## SnCuBiPbSe4 [R3m]
r²SCANh results
volume: 26.4 Å³/atom

## TiTaO4 [P2/c]
r2SCAN results
volume: 11.2 Å³/atom

## GaP2 [Cmc21]
r2SCAN results
volume: 21.1 Å³/atom

## Pb2RbCs3Si2 [P-42c]
HSE06 results
volume: 45.1 Å³/atom